[DFT-r2SCAN] Ni4TiSc [F-43m, cubic]: volume per atom = 13 Å³ per atom
[DFT-r2SCAN] Ga3PdIr2 [P4/mmm, tetragonal], strained +3% in shear between [100] and [001]: lowest q = 0 optical phonon frequency ν_opt (minus sign if imaginary) = 43.50 1/cm
[BEEF-vdW] SnAu2BaS2Se2 [C2, monoclinic]: theoretical minimum vertical band gap = 1.366 eV
[rVV10] Ag3CuTl4S4 [I-42m, tetragonal] (remark: doubtful: the gap is so narrow that the bands may be inverted): effective mass of electrons = 0.15 m_e
[revPBE0] wurtzite cadmium monoxide: theoretical minimum vertical band gap = 1.838 eV [observed: CdO (Fm-3m): smallest direct gap 2.3 eV (approximate)]
[HSE06+BSE] LaNa2O6I [R-3, rhombohedral] (remark: doubtful): binding energy of the lowest Q = 0 exciton = 1.671 eV, refractive index at λ = 589 nm from the Bethe–Salpeter equation = 1.907
[DFT-r2SCAN] SnZrO4 [Cmmm, orthorhombic] (remark: without LO-TO splitting): ω_max(Γ) = 766 1/cm
[vdW-DF3-opt1] CsNa4I5 [Immm, orthorhombic]: volume per atom = 37 Å³ per atom